- SbCl$_5$ in P2$_1$/c, at p = 4 GPa: HSE06+D3(BJ) theoretical electronic band gap 2.90 eV
- Sb$_2$SeS$_2$, two-dimensional (2D) nanosheet, under an in-plane biaxial strain of +3%: HSE06@PBE theoretical electronic band gap 1.46 eV
- RuCa$_3$S$_6$ in R$\bar{3}$c: AM05 theoretical electronic band gap 0.00 eV
- Mo$_{14}$NbTi in Cmmm, uniaxial strain ∥ [001]: -1.5%: PBEsol theoretical electronic band gap 0.00 eV
- NiPd$_5$ in C2/m: HSE06 (remark: doubtful: the cell isn't fully relaxed) theoretical electronic band gap 0.00 eV
- cubic TaKO$_3$, +2% (110) biaxial strain: PBEsol theoretical electronic band gap 1.95 eV; vs lab value: unstrained TaKO3 (perovskite, Pm-3m): band gap = 3.5 eV (approximate)
- La5CoSn in P4/mmm, -3.6% biaxial strain in the (001) plane, other dimensions held: HSE06 theoretical electronic band gap 0.00 eV
- AlZn$_2$Au$_4$ in I4/mmm, +0.8% (001) biaxial strain: AM05 (remark: doubtful: it relaxed to a cell whose proportions differ from the given one's by over 8%) theoretical electronic band gap 0.00 eV
- AgAu2CuIn2 in P3m1, on the lattice of NiAu2CuIn2: PBEsol theoretical electronic band gap 0.00 eV
- Ti3GaC in Pm-3m, -1.5% biaxial strain in the (001) plane: PBEsol+SOC theoretical electronic band gap 0.00 eV
- In2Sb2S3Te3 in P2/m: HSE06+D3(BJ) theoretical electronic band gap 0.00 eV
- C10H10O4Te2 in P-1: HSE06+D3 theoretical electronic band gap 3.41 eV